Calculated properties

Crystal & System & Method & Remark & Result \\
\hline
the reaction Al(CH3)3* + NiCl2* → Al(CH3)3Cl* + NiCl* on Al/Ni-terminated NiAl(110) & - & harmonic transition-state theory on RPBE//rev-vdW-DF2 & close to its periodic image, so may depend on the cell's size; a lower path, on which other bonds change too, may exist; only an estimate, as no saddle converged; further bonds break past the saddle & log10 of the forward rate constant in s⁻¹ (200 °C, per site at unit coverages) -1.2; log10 of the forward rate constant in s⁻¹ (300 °C, per site at unit coverages) 1.0; log10 of the forward rate constant in s⁻¹ (400 °C, per site at unit coverages) 2.6; log10 of the backward rate constant in s⁻¹ (300 °C, per site at unit coverages) 2.2 \\
loss of N(CH3)3 from surface-bound AlH(N(CH3)3), giving AlH* + N(CH3)3*, on Al/Sc-terminated Al3Sc(111) & - & harmonic transition-state theory on r²SCAN+rVV10//rev-vdW-DF2 & the same calculation in rev-vdW-DF2 missed its lab check on barriers & log10 of the forward rate constant in s⁻¹ (200 °C) 7.4; log10 of the forward rate constant in s⁻¹ (300 °C) 8.5; log10 of the forward rate constant in s⁻¹ (400 °C) 9.2; log10 of the backward rate constant in s⁻¹ (300 °C, per site at unit coverages) 7.8 \\
I loss step SiI2N(C(CH3)(NCH3))(CH3)* → SiIN(C(CH3)(NCH3))(CH3)* + I* on the Si-terminated RhSi(011) slab (MnP prototype, cell axes b < a < c) & - & harmonic transition-state theory on optB88-vdW//rev-vdW-DF2 & the same calculation in rev-vdW-DF2 missed its lab check on barriers; the saddle has no imaginary mode on a rigid slab & log10 of the forward rate constant in s⁻¹ (200 °C) 12.4; log10 of the forward rate constant in s⁻¹ (300 °C) 12.4; log10 of the forward rate constant in s⁻¹ (400 °C) 12.4; log10 of the backward rate constant in s⁻¹ (300 °C, per site at unit coverages) 6.9 \\
TaI2_ads → TaI_ads + I_ads on silicon-terminated TaSi2(10-12) & - & harmonic transition-state theory on optB88-vdW//rev-vdW-DF2 & the same calculation in rev-vdW-DF2 missed its lab check on barriers; the surface itself rearranges & log10 of the forward rate constant in s⁻¹ (200 °C) 10.3; log10 of the forward rate constant in s⁻¹ (300 °C) 10.8; log10 of the forward rate constant in s⁻¹ (400 °C) 11.0; log10 of the backward rate constant in s⁻¹ (300 °C, per site at unit coverages) 9.8 \\
dissociation of adsorbed BH2OC(CH3)(CHC(CH3)(O)) into acac* and BH2* on Ir(211) & acac: acetylacetonate & harmonic transition-state theory on rev-vdW-DF2 & this method missed its lab check on barriers; a bond is so stretched that an adsorbate may be little more than its pieces; the barrier may be far too high, as the path may not begin at the reactant's lowest pose; the saddle is mainly another motion than the bond's breaking; further bonds break past the saddle & log10 of the forward rate constant in s⁻¹ (200 °C) 4.5; log10 of the forward rate constant in s⁻¹ (300 °C) 5.9; log10 of the forward rate constant in s⁻¹ (400 °C) 6.8 \\
reaction dmap* + N2H4* → Hdmap* + NH2NH* on Ni(111) & Hdmap: 1-dimethylamino-2-propanol, dmap: 1-dimethylamino-2-propoxide & harmonic transition-state theory on rev-vdW-DF2 & this method missed its lab check on barriers; the saddle is only one stage's, and another may be higher; DFT didn't follow the whole path & log10 of the forward rate constant in s⁻¹ (200 °C, per site at unit coverages) 6.2; log10 of the forward rate constant in s⁻¹ (300 °C, per site at unit coverages) 7.4; log10 of the forward rate constant in s⁻¹ (400 °C, per site at unit coverages) 8.2; log10 of the backward rate constant in s⁻¹ (300 °C, per site at unit coverages) 9.2 \\
the reaction Ti(N(CH3)2)(NH2)* → Ti(NH2)* + N(CH3)2* on N/Ti-terminated TiN(100) & - & harmonic transition-state theory on rev-vdW-DF2 & this method missed its lab check on barriers & log10 of the forward rate constant in s⁻¹ (200 °C) -8.3; log10 of the forward rate constant in s⁻¹ (300 °C) -4.7; log10 of the forward rate constant in s⁻¹ (400 °C) -2.1; log10 of the backward rate constant in s⁻¹ (300 °C, per site at unit coverages) 9.6 \\
splitting of RhO(CH2CHCHCH2)* into co-products RhO* and CH2CHCHCH2* on the (111) face of rhodium & - & harmonic transition-state theory on optB88-vdW//rev-vdW-DF2 & the same calculation in rev-vdW-DF2 missed its lab check on barriers; close to its periodic image, so may depend on the cell's size & log10 of the forward rate constant in s⁻¹ (200 °C) 6.7; log10 of the forward rate constant in s⁻¹ (300 °C) 7.7; log10 of the forward rate constant in s⁻¹ (400 °C) 8.4; log10 of the backward rate constant in s⁻¹ (300 °C, per site at unit coverages) 10.1 \\
MoO2I_ads → MoO2_ads + I_ads on silicon-terminated Mo3Si(110) & - & harmonic transition-state theory on optB88-vdW//rev-vdW-DF2 & the same calculation in rev-vdW-DF2 missed its lab check on barriers; the saddle is mainly another motion than the bond's breaking & log10 of the forward rate constant in s⁻¹ (200 °C) 8.4; log10 of the forward rate constant in s⁻¹ (300 °C) 9.2; log10 of the forward rate constant in s⁻¹ (400 °C) 9.8; log10 of the backward rate constant in s⁻¹ (300 °C, per site at unit coverages) 8.7 \\
surface reaction cyclo[CH(SiCl2)CHCHCHCH](ads) → Cp(ads) + SiCl2(ads) on Si-terminated C49-TiSi2(021) (a < c < b setting) & - & harmonic transition-state theory on r²SCAN+rVV10//rev-vdW-DF2 & the same calculation in rev-vdW-DF2 missed its lab check on barriers & log10 of the forward rate constant in s⁻¹ (200 °C) 5.9; log10 of the forward rate constant in s⁻¹ (300 °C) 7.3; log10 of the forward rate constant in s⁻¹ (400 °C) 8.2; log10 of the backward rate constant in s⁻¹ (300 °C, per site at unit coverages) 5.6 \\
the reaction SiF3I* → SiF2I* + F* on Ru/Si-terminated CsCl-type RuSi(110) & - & harmonic transition-state theory on rev-vdW-DF2 & this method missed its lab check on barriers; only an estimate, as no saddle converged & log10 of the forward rate constant in s⁻¹ (200 °C) 1.6; log10 of the forward rate constant in s⁻¹ (300 °C) 3.4; log10 of the forward rate constant in s⁻¹ (400 °C) 4.7; log10 of the backward rate constant in s⁻¹ (300 °C, per site at unit coverages) -3.3; log10 of the reaction probability per collision from the gas (300 °C) -8.6 \\
step H2O* + I* → HI* + OH* on the Al-terminated γ-TiAl(110) surface & - & harmonic transition-state theory on r²SCAN+rVV10//rev-vdW-DF2 & the same calculation in rev-vdW-DF2 missed its lab check on barriers; a lower minimum lies just before the saddle; the slab's lower magnetic state isn't used & log10 of the forward rate constant in s⁻¹ (200 °C, per site at unit coverages) 5.5; log10 of the forward rate constant in s⁻¹ (300 °C, per site at unit coverages) 6.5; log10 of the forward rate constant in s⁻¹ (400 °C, per site at unit coverages) 7.2 \\
the reaction CpH* → (Cp)* + H* on Si-terminated ZrSi2(021) (axes c < a < b) & - & harmonic transition-state theory on r²SCAN+rVV10//rev-vdW-DF2 & the same calculation in rev-vdW-DF2 missed its lab check on barriers & log10 of the forward rate constant in s⁻¹ (200 °C) 3.3; log10 of the forward rate constant in s⁻¹ (300 °C) 5.2; log10 of the forward rate constant in s⁻¹ (400 °C) 6.5; log10 of the backward rate constant in s⁻¹ (300 °C, per site at unit coverages) 3.5; log10 of the reaction probability per collision from the gas (300 °C) 0.0 \\
step in which adsorbed HCOOH and adsorbed O react to give adsorbed HCOO and adsorbed OH on Mo(321) & - & harmonic transition-state theory on optB88-vdW//rev-vdW-DF2 & the same calculation in rev-vdW-DF2 missed its lab check on barriers & log10 of the forward rate constant in s⁻¹ (200 °C, per site at unit coverages) 11.4; log10 of the forward rate constant in s⁻¹ (300 °C, per site at unit coverages) 11.6; log10 of the forward rate constant in s⁻¹ (400 °C, per site at unit coverages) 11.6; log10 of the backward rate constant in s⁻¹ (300 °C, per site at unit coverages) 4.8 \\
splitting of Si(CH3)(OH)* into co-products CH3* and SiOH* on the (110) face of tungsten & - & harmonic transition-state theory on rev-vdW-DF2 & this method missed its lab check on barriers & log10 of the forward rate constant in s⁻¹ (200 °C) 7.1; log10 of the forward rate constant in s⁻¹ (300 °C) 8.2; log10 of the forward rate constant in s⁻¹ (400 °C) 8.9; log10 of the backward rate constant in s⁻¹ (300 °C, per site at unit coverages) 2.6 \\
SiCl3CH3* → SiCl2CH3* + Cl* step on the Ni-terminated δ-Ni2Si(100) slab (axes b < a < c) & - & harmonic transition-state theory on rev-vdW-DF2 & this method missed its lab check on barriers & log10 of the forward rate constant in s⁻¹ (200 °C) 6.7; log10 of the forward rate constant in s⁻¹ (300 °C) 7.6; log10 of the forward rate constant in s⁻¹ (400 °C) 8.3; log10 of the backward rate constant in s⁻¹ (300 °C, per site at unit coverages) -1.0; log10 of the reaction probability per collision from the gas (300 °C) -0.5 \\
the reaction CN* → C* + N* on Si/Ti-terminated Ti5Si3(0001) & - & harmonic transition-state theory on optB88-vdW//rev-vdW-DF2 & the same calculation in rev-vdW-DF2 missed its lab check on barriers; the program warned about an electronic state & log10 of the forward rate constant in s⁻¹ (200 °C) -2.8; log10 of the forward rate constant in s⁻¹ (300 °C) 0.0; log10 of the forward rate constant in s⁻¹ (400 °C) 1.9 \\
the reaction Ru(chd)(CO)* → Ru(chd)* + CO* on Ru(10-15) & chd: 1,3-cyclohexadiene & harmonic transition-state theory on optB88-vdW//rev-vdW-DF2 & the same calculation in rev-vdW-DF2 missed its lab check on barriers & log10 of the forward rate constant in s⁻¹ (200 °C) 13.0; log10 of the forward rate constant in s⁻¹ (300 °C) 13.1; log10 of the forward rate constant in s⁻¹ (400 °C) 13.1; log10 of the backward rate constant in s⁻¹ (300 °C, per site at unit coverages) 10.5 \\
reaction AlH(N(CH3)3)* → Al(N(CH3)3)* + H* on Al-terminated RuAl(100) & - & harmonic transition-state theory on optB88-vdW//rev-vdW-DF2 & the same calculation in rev-vdW-DF2 missed its lab check on barriers & log10 of the forward rate constant in s⁻¹ (200 °C) 4.5; log10 of the forward rate constant in s⁻¹ (300 °C) 6.1; log10 of the forward rate constant in s⁻¹ (400 °C) 7.2; log10 of the backward rate constant in s⁻¹ (300 °C, per site at unit coverages) 9.1 \\
TaN(10-11) surface reaction CH2NH2* → CH2NH* + H* (ε phase, N-terminated slab) & - & harmonic transition-state theory on optB88-vdW//rev-vdW-DF2 & the same calculation in rev-vdW-DF2 missed its lab check on barriers & log10 of the forward rate constant in s⁻¹ (200 °C) 4.4; log10 of the forward rate constant in s⁻¹ (300 °C) 5.9; log10 of the forward rate constant in s⁻¹ (400 °C) 6.9; log10 of the backward rate constant in s⁻¹ (300 °C, per site at unit coverages) -6.1 \\
splitting of chemisorbed SiHI3 into adsorbed SiI3 and a hydrogen adatom on Si-terminated WSi2(112) with the tetragonal structure & - & harmonic transition-state theory on rev-vdW-DF2 & this method missed its lab check on barriers; a pose with a barely broken bond is lower; further bonds break past the saddle & log10 of the forward rate constant in s⁻¹ (200 °C) 12.2; log10 of the forward rate constant in s⁻¹ (300 °C) 12.4; log10 of the forward rate constant in s⁻¹ (400 °C) 12.5 \\
the reaction H2* + Cl* → HCl* + H* on Si-terminated CoSi2(111) & - & harmonic transition-state theory on rev-vdW-DF2 & this method missed its lab check on barriers & log10 of the forward rate constant in s⁻¹ (200 °C, per site at unit coverages) -1.5; log10 of the forward rate constant in s⁻¹ (300 °C, per site at unit coverages) 0.4; log10 of the forward rate constant in s⁻¹ (400 °C, per site at unit coverages) 1.7; log10 of the backward rate constant in s⁻¹ (300 °C, per site at unit coverages) 6.2 \\
the reaction CH3* → CH2* + H* on Co/Si-terminated CoSi(100) & - & harmonic transition-state theory on rev-vdW-DF2 & this method missed its lab check on barriers & log10 of the forward rate constant in s⁻¹ (200 °C) 8.5; log10 of the forward rate constant in s⁻¹ (300 °C) 9.3; log10 of the forward rate constant in s⁻¹ (400 °C) 9.9; log10 of the backward rate constant in s⁻¹ (300 °C, per site at unit coverages) 12.7 \\
formation of CH3* and Cl* from adsorbed CH3Cl on (010)-oriented ScSi with Sc/Si surface termination (Miller indices for c < a < b) & - & harmonic transition-state theory on RPBE//rev-vdW-DF2 & the program warned about an electronic state & log10 of the forward rate constant in s⁻¹ (200 °C) 10.3; log10 of the forward rate constant in s⁻¹ (300 °C) 10.7; log10 of the forward rate constant in s⁻¹ (400 °C) 10.9; log10 of the backward rate constant in s⁻¹ (300 °C, per site at unit coverages) -12.2 \\
reaction Mo(N(CH3)2)3N* → Mo(N(CH3)2)2N* + N(CH3)2* on Mo/N-terminated β-Mo2N(001) & - & harmonic transition-state theory on r²SCAN+rVV10//rev-vdW-DF2 & the same calculation in rev-vdW-DF2 missed its lab check on barriers & log10 of the forward rate constant in s⁻¹ (200 °C) 5.9; log10 of the forward rate constant in s⁻¹ (300 °C) 7.2; log10 of the forward rate constant in s⁻¹ (400 °C) 8.1; log10 of the backward rate constant in s⁻¹ (300 °C, per site at unit coverages) 5.8 \\
IrH(PF3)(ads) → IrH(ads) + PF3(ads) on mixed-terminated (Al/Ir) IrAl(110) & - & harmonic transition-state theory on r²SCAN+rVV10//rev-vdW-DF2 & the same calculation in rev-vdW-DF2 missed its lab check on barriers; only an estimate, as no saddle converged & log10 of the forward rate constant in s⁻¹ (200 °C) 1.7; log10 of the forward rate constant in s⁻¹ (300 °C) 3.5; log10 of the forward rate constant in s⁻¹ (400 °C) 4.8; log10 of the backward rate constant in s⁻¹ (300 °C, per site at unit coverages) 6.2 \\
reaction Ti(CH3CH(CH2)CH3)(N(CH3)2)2Cl* + H* → Ti(N(CH3)2)2Cl* + CH3CH(CH3)CH3* on Al-terminated Al3Ti(110) & - & harmonic transition-state theory on r²SCAN+rVV10//rev-vdW-DF2 & the same calculation in rev-vdW-DF2 missed its lab check on barriers & log10 of the forward rate constant in s⁻¹ (200 °C, per site at unit coverages) 8.9; log10 of the forward rate constant in s⁻¹ (300 °C, per site at unit coverages) 9.7; log10 of the forward rate constant in s⁻¹ (400 °C, per site at unit coverages) 10.3; log10 of the backward rate constant in s⁻¹ (300 °C, per site at unit coverages) -1.2 \\
reaction Al(Me-amd)Cl2* → AlCl2* + Me-amd* on Al-terminated θ-CuAl2(001) & Me-amd: N,N'-dimethylacetamidinate & harmonic transition-state theory on optB88-vdW//rev-vdW-DF2 & the same calculation in rev-vdW-DF2 missed its lab check on barriers & log10 of the forward rate constant in s⁻¹ (200 °C) 8.2; log10 of the forward rate constant in s⁻¹ (300 °C) 9.3; log10 of the forward rate constant in s⁻¹ (400 °C) 10.0; log10 of the backward rate constant in s⁻¹ (300 °C, per site at unit coverages) 8.9; log10 of the reaction probability per collision from the gas (300 °C) 0.0 \\
the reaction Hdmap* → dmap* + H* on Ni/Si-terminated NiSi(111) & Hdmap: 1-dimethylamino-2-propanol, dmap: 1-dimethylamino-2-propoxide & harmonic transition-state theory on r²SCAN+rVV10//rev-vdW-DF2 & the same calculation in rev-vdW-DF2 missed its lab check on barriers & log10 of the forward rate constant in s⁻¹ (200 °C) 9.3; log10 of the forward rate constant in s⁻¹ (300 °C) 9.7; log10 of the forward rate constant in s⁻¹ (400 °C) 10.0; log10 of the backward rate constant in s⁻¹ (300 °C, per site at unit coverages) -4.1; log10 of the reaction probability per collision from the gas (300 °C) 0.0 \\
splitting of chemisorbed SiH3F into adsorbed SiH2F and a hydrogen adatom on Si-terminated MoSi2(112) with the tetragonal structure & - & harmonic transition-state theory on r²SCAN+rVV10//rev-vdW-DF2 & the same calculation in rev-vdW-DF2 missed its lab check on barriers & log10 of the forward rate constant in s⁻¹ (200 °C) 8.8; log10 of the forward rate constant in s⁻¹ (300 °C) 9.2; log10 of the forward rate constant in s⁻¹ (400 °C) 9.6; log10 of the backward rate constant in s⁻¹ (300 °C, per site at unit coverages) -0.2; log10 of the reaction probability per collision from the gas (300 °C) -3.2 \\
splitting of Co(CO)2* into co-products Co(CO)* and CO* on the (0001) face of cobalt & - & harmonic transition-state theory on optB88-vdW//rev-vdW-DF2 & the same calculation in rev-vdW-DF2 missed its lab check on barriers & log10 of the forward rate constant in s⁻¹ (200 °C) 10.2; log10 of the forward rate constant in s⁻¹ (300 °C) 10.7; log10 of the forward rate constant in s⁻¹ (400 °C) 11.1; log10 of the backward rate constant in s⁻¹ (300 °C, per site at unit coverages) 11.6 \\